DFT results

| Compound | Space group | Functional | Formation energy per atom [eV per atom] |
|---|---|---|---|
| monoclinic HgAu2SnS4 | C2/m | r2SCAN meta-GGA | -0.23 |